First-principles data

[r2SCAN+rVV10] OH-terminated amorphous HfO2 (6.7 OH nm⁻²), reaction HfCl4 → HfCl3* + Cl* at a full inhibitor layer of FC6H4NH2 (bound by FC6H4NH2 + OH* → C6H5NF* + H2O; 3.3 per nm²), less one molecule per cell,, supercell area of 1.19 nm² (remark: one patch of a glass that a learned potential made): reacting Hf-O distance at the transition state = 2.79 Å, reacting Cl-Hf distance at the transition state (shorter of two) = 2.58 Å, reacting Cl-Hf distance at the transition state (longer of two) = 2.80 Å